Ag4Ga3Ru(SO4)8 (C2/m, No. 12)
functional: r2SCANh
remark: the magnetic order is undecided
net magnetization: 0.0 μB per atom

LaPO4 (P2_1/c, No. 14)
functional: hybrid DFT (HSE06)
net magnetization: 0.0 μB per atom

Ca4MnF10 (R-3m, No. 166)
functional: r2SCAN+U
net magnetization: 0.0 μB per atom

PbTe2 (P-3m1)
functional: vdW-DF3-opt2
net magnetization: 0.0 μB per atom

Sr3InO (Pm-3m, No. 221)
functional: DFT (r2SCAN)
net magnetization: 0.0 μB per atom

Cu2ZnSnS4 (I-42m, No. 121)
functional: DFT (r2SCAN)
net magnetization: 0.0 μB per atom

pyrite-type SnN2
functional: DFT (r2SCAN)
net magnetization: 0.0 μB per atom

osarsite (OsAsS) (P21/c)
functional: r2SCAN+rVV10
net magnetization: 0.0 μB per atom

PrPd3Au2 (P6/mmm, No. 191)
functional: DFT (r2SCAN)
remark: 4f moments left out
net magnetization: 0.0 μB per atom

Er2Rh2Th2HfO12 (C2/m)
functional: DFT (r2SCAN)
remark: 4f moments left out
net magnetization: 0.0 μB per atom

Er2SbSe (Pmmn, No. 59)
functional: DFT (r2SCAN)
remark: 4f moments left out
net magnetization: 0.0 μB per atom

ZrTe4 (P4/mcc)
functional: r2SCAN+rVV10
net magnetization: 0.0 μB per atom

Sm3Bi5O12 (P1, No. 1)
functional: hybrid DFT (HSE06)
remark: 4f moments left out
net magnetization: 0.0 μB per atom

NpPd8 (I4/mmm, No. 139)
functional: DFT (r2SCAN)
remark: the magnetic order is undecided
net magnetization: 0.0 μB per atom

TaMoTe4 (Pmn2_1, No. 31)
functional: r2SCAN+rVV10
net magnetization: 0.0 μB per atom

Sc5Rh4Ge10 (P4/mbm, No. 127)
functional: DFT (r2SCAN)
net magnetization: 0.0 μB per atom

YPd3Zn2 (P63/mmc)
functional: DFT (r2SCAN)
net magnetization: 0.0 μB per atom

NaBa3TaO6 (R-3c, No. 167)
functional: DFT (r2SCAN)
net magnetization: 0.0 μB per atom

Zn8Ge8Sb15O (C2, No. 5)
functional: HSEsol
net magnetization: 0.0 μB per atom

AgZnInSe3 (C222_1, No. 20)
functional: r2SCAN+rVV10
net magnetization: 0.0 μB per atom

Mn4Pt10ZnGe (P2/m, No. 10)
functional: DFT (r2SCAN)
net magnetization: 0.0 μB per atom

Ba8Sr7Bi8CdIn8O48 (P1)
functional: hybrid DFT (HSE06)
net magnetization: 0.0 μB per atom

Hf15SiO32 (P1, No. 1)
functional: DFT (r2SCAN)
net magnetization: 0.0 μB per atom

Nd3HoO6 (R-3)
functional: DFT (r2SCAN)
remark: 4f moments left out
net magnetization: 0.0 μB per atom

MnNi7As2 (I4/mmm)
functional: DFT (r2SCAN)
net magnetization: 0.0 μB per atom

NaCaAlF6 (P-31c, No. 163)
functional: DFT (r2SCAN)
net magnetization: 0.0 μB per atom

Gd(SeO3)Cl (Pnma, No. 62)
functional: DFT (r2SCAN)
remark: the magnetic order is undecided
net magnetization: 0.0 μB per atom

Ti4CN (Imma)
functional: DFT (PBEsol)
net magnetization: 0.0 μB per atom

ordered Zn4Ta1.875Nb0.125O9 (P3, No. 143)
functional: DFT (r2SCAN)
net magnetization: 0.0 μB per atom

Y2NiRh4B4 (Fmmm)
functional: DFT (r2SCAN)
net magnetization: 0.0 μB per atom

Fe7Ni3 (P4/mmm, No. 123)
functional: DFT (r2SCAN)
net magnetization: 2.1 μB per atom
lab value: Fe0.7Ni0.3 (alloy): saturation moment per atom = 2.272 μB (2 K, mean moment, mainly bcc with minor fcc before annealing)

PtSc7W12O48 (P1)
functional: DFT (r2SCAN)
remark: the magnetic order is undecided
net magnetization: 0.0 μB per atom